Simulation summary

Calculations on ordered Mg0.125Cd0.875S0.125Se0.875 in P3m1 with PET-OMAD-S+D3(BJ) (machine-learned potential) yield a shear modulus (Hill average) of 12.60 GPa, a Young's modulus (Hill average) of 35.17 GPa, an elastic constant C11 of 73.64 GPa, an elastic constant C12 of 51.16 GPa, an elastic constant C13 of 42.47 GPa and an elastic constant C33 of 84.90 GPa. Calculations on Cs2RbIrH6 in Fm-3m with BEEF-vdW yield a shear modulus (Hill average) of 11.76 GPa, a Young's modulus (Hill average) of 29.64 GPa, an elastic constant C11 of 35.23 GPa, an elastic constant C12 of 13.27 GPa, an elastic constant C44 of 12.31 GPa and a Poisson's ratio (Hill average) of 0.260. With PET-OMat-S (machine-learned potential), we obtain for ordered Rh5Zn0.5Cd0.5 in I4/mmm a shear modulus (Hill average) of 99.33 GPa, a Young's modulus (Hill average) of 256.1 GPa, a highest zone-centre vibration of the computed cell of 218.5 cm⁻¹, an energy of mixing from Rh5Zn and Rh5Cd in the P4/mmm structure of 9.843 meV/atom, a Poisson's ratio (Hill average) of 0.289 and a longitudinal speed of sound in a polycrystal of 5.398 km/s. With BEEF-vdW, we obtain for InAlS3 in Cmc2_1 a shear modulus (Hill average) of 15.26 GPa, a Young's modulus (Hill average) of 39.06 GPa and a Poisson's ratio (Hill average) of 0.280. With SevenNet-l3i5 (machine-learned potential), we obtain for Sc3Hf2AlRh6 in Immm (remark: doubtful: it relaxed to a cell whose proportions differ from the given one's by over 8%) a shear modulus (Hill average) of 25.80 GPa, a Young's modulus (Hill average) of 73.49 GPa, a highest zone-centre vibration of the computed cell of 248.5 cm⁻¹, an energy of mixing from ScHfRh2 and ScAlRh2 in the Fm-3m structure of 18.93 meV/atom, a Poisson's ratio (Hill average) of 0.424 and a longitudinal speed of sound in a polycrystal of 4.546 km/s. Calculations on Mg2MnHf3Ir6 in Immm with PET-OMat-S (machine-learned potential) yield a shear modulus (Hill average) of 61.24 GPa, a Young's modulus (Hill average) of 165.6 GPa, a Poisson's ratio (Hill average) of 0.352, a longitudinal speed of sound in a polycrystal of 4.184 km/s, a transverse speed of sound in a polycrystal of 2.000 km/s and an elastic Debye temperature of 264.7 K. Calculations on LaNiPtGa in R3m with SevenNet-0 (machine-learned potential) yield a shear modulus (Hill average) of 26.33 GPa, a Young's modulus (Hill average) of 72.57 GPa, an elastic constant C11 of 149.8 GPa, an elastic constant C12 of 81.58 GPa, an elastic constant C13 of 79.57 GPa and an elastic constant C33 of 118.6 GPa. Calculations on AgSc2AsSe2 in I-4m2 with PET-OMat-S (machine-learned potential) yield a shear modulus (Hill average) of 6.23 GPa, a Young's modulus (Hill average) of 17.93 GPa, an elastic constant C11 of 63.21 GPa, an elastic constant C12 of 41.38 GPa, an elastic constant C13 of 45.23 GPa and an elastic constant C33 of 49.82 GPa. Calculations on TiRu3 in P6_3/mmc with MACE-MPA-0 (machine-learned potential) yield a shear modulus (Hill average) of 65.51 GPa, a Young's modulus (Hill average) of 180.4 GPa, an elastic constant C11 of 327.5 GPa, an elastic constant C12 of 209.5 GPa, an elastic constant C13 of 183.0 GPa and an elastic constant C33 of 390.2 GPa. With SevenNet-l3i5 (machine-learned potential), we obtain for BaPdInAl2 in I4mm a shear modulus (Hill average) of 16.19 GPa, a Young's modulus (Hill average) of 44.19 GPa, an elastic constant C11 of 79.29 GPa, an elastic constant C12 of 30.21 GPa, an elastic constant C13 of 51.36 GPa and an elastic constant C33 of 70.92 GPa. With MACE-MPA-0 (machine-learned potential), we obtain for TiNbWAg in Pmmm a shear modulus (Hill average) of 52.05 GPa, a Young's modulus (Hill average) of 140.3 GPa, a Poisson's ratio (Hill average) of 0.348, a longitudinal speed of sound in a polycrystal of 4.558 km/s, a transverse speed of sound in a polycrystal of 2.203 km/s and an elastic Debye temperature of 288.1 K. Calculations on ordered K1.5Rb0.5PdH2 in Amm2 with MACE-MPA-0 (machine-learned potential) yield a shear modulus (Hill average) of 8.10 GPa, a Young's modulus (Hill average) of 21.39 GPa, a highest zone-centre vibration of the computed cell of 1706 cm⁻¹, an energy of mixing from Rb2PdH2 and K2PdH2 in the I4/mmm structure of 3.113 meV/atom, a Poisson's ratio (Hill average) of 0.320 and a longitudinal speed of sound in a polycrystal of 3.117 km/s. Calculations on Na2Au2SnPbO4 in C2 with SevenNet-l3i5 (machine-learned potential) (remark: doubtful: it relaxed to a cell whose proportions differ from the given one's by over 8%) yield a shear modulus (Hill average) of 27.38 GPa, a Young's modulus (Hill average) of 71.32 GPa, a Poisson's ratio (Hill average) of 0.302, a longitudinal speed of sound in a polycrystal of 3.365 km/s, a transverse speed of sound in a polycrystal of 1.790 km/s and an elastic Debye temperature of 235.7 K. Calculations on In3PAsSb in P3m1 with DFT-PBEsol yield a shear modulus (Hill average) of 23.28 GPa, a Young's modulus (Hill average) of 60.86 GPa, an elastic constant C11 of 86.70 GPa, an elastic constant C12 of 38.79 GPa, an elastic constant C13 of 30.95 GPa and an elastic constant C33 of 99.08 GPa. With PET-OMat-S (machine-learned potential), we obtain for Ga2AlBSb4 in P3m1 a shear modulus (Hill average) of 29.88 GPa, a Young's modulus (Hill average) of 75.20 GPa, an elastic constant C11 of 89.93 GPa, an elastic constant C12 of 32.93 GPa, an elastic constant C13 of 26.20 GPa and an elastic constant C33 of 117.8 GPa. With PET-MAD-S 1.6+D3(BJ) (machine-learned potential), we obtain for BaSr2CaSe4 in P2/m a shear modulus (Hill average) of 30.38 GPa, a Young's modulus (Hill average) of 74.73 GPa, a Poisson's ratio (Hill average) of 0.230, a longitudinal speed of sound in a polycrystal of 4.370 km/s, a transverse speed of sound in a polycrystal of 2.588 km/s and an elastic Debye temperature of 272.9 K.